Simulation summary

r²SCAN+U run on Fe₅Nb(PO₄)₆ (P1, no. 1) finished: EFG Vzz (Nb) = 1.72 ×10²¹ V/m², quadrupole asymmetry parameter for niobium = 0.57, magnitude of the Nb quadrupole coupling constant = 13.3 MHz, max. NQR freq. (Nb) = 2.16 MHz
r2SCAN run on SrLaGaO₄ (Cmcm, no. 63) finished: EFG Vzz (Sr) = -4.85 ×10²¹ V/m², quadrupole asymmetry parameter for strontium = 0.19, magnitude of the Sr quadrupole coupling constant = 35.8 MHz, max. NQR freq. (Sr) = 5.95 MHz, EFG Vzz (La) = -13.1 ×10²¹ V/m², quadrupole asymmetry parameter for lanthanum = 0.14
r²SCAN+rVV10 run on C8H20AlN3 (P-1) finished: EFG Vzz (Al) = 5.11 ×10²¹ V/m², quadrupole asymmetry parameter for aluminum = 0.38, magnitude of the Al quadrupole coupling constant = 18.1 MHz, max. NQR freq. (Al) = 5.29 MHz
r2SCAN run on Sc₁₂Pt₆In (Im-3, no. 204) finished: EFG Vzz (Sc) = 1.95 ×10²¹ V/m², quadrupole asymmetry parameter for scandium = 0.05, magnitude of the Sc quadrupole coupling constant = 10.4 MHz, max. NQR freq. (Sc) = 2.22 MHz, EFG Vzz (In) = 0.00 ×10²¹ V/m²
r²SCAN+U run on TlSr₂Cu₂AmO₇ (Pmm2, no. 25) finished: EFG Vzz (Cu) = -8.27 ×10²¹ V/m², quadrupole asymmetry parameter for copper = 0.03, magnitude of the Cu quadrupole coupling constant = 44.0 MHz, max. NQR freq. (Cu) = 22.0 MHz
r2SCAN run on TlRh(CO₃)₂ (R-3, no. 148) finished: EFG Vzz (O) = 12.4 ×10²¹ V/m², quadrupole asymmetry parameter for oxygen = 0.94, magnitude of the O quadrupole coupling constant = 7.70 MHz, max. NQR freq. (O) = 2.06 MHz
r2SCAN run on CuAgAu₂ (P4/mmm, no. 123) finished: EFG Vzz (Cu) = -0.86 ×10²¹ V/m², quadrupole asymmetry parameter for copper = 0.00, magnitude of the Cu quadrupole coupling constant = 4.57 MHz, max. NQR freq. (Cu) = 2.29 MHz, EFG Vzz (Ag) = -2.95 ×10²¹ V/m², quadrupole asymmetry parameter for silver = 0.00
r2SCAN run on SrLaPt₄ (F-43m, no. 216) finished: EFG Vzz (Sr) = 0.00 ×10²¹ V/m², EFG Vzz (La) = 0.00 ×10²¹ V/m²
r²SCAN+rVV10 run on Zn2P2S6 (R-3) finished: EFG Vzz (S) = 17.4 ×10²¹ V/m², quadrupole asymmetry parameter for sulfur = 0.09, magnitude of the S quadrupole coupling constant = 29.2 MHz, max. NQR freq. (S) = 14.6 MHz
r2SCAN run on Li₅YO₄ (P2/m, no. 10) finished: EFG Vzz (Y) = -6.40 ×10²¹ V/m², quadrupole asymmetry parameter for yttrium = 0.39
r2SCAN run on CaP4O11 (Cmce) finished: EFG Vzz (Ca) = -1.60 ×10²¹ V/m², quadrupole asymmetry parameter for calcium = 0.16, magnitude of the Ca quadrupole coupling constant = 1.58 MHz, max. NQR freq. (Ca) = 0.337 MHz
r2SCAN run on NiPdPtZn (I-4m2, no. 119) finished: EFG Vzz (Ni) = 7.32 ×10²¹ V/m², quadrupole asymmetry parameter for nickel = 0.00, magnitude of the Ni quadrupole coupling constant = 28.7 MHz, max. NQR freq. (Ni) = 14.3 MHz, EFG Vzz (Pd) = 4.44 ×10²¹ V/m², quadrupole asymmetry parameter for palladium = 0.00